Crystal & Symmetry & Functional & Formation energy [eV/atom] \\
\hline
monoclinic O3SiSn & P2/c & PBEsol & -2.22 \\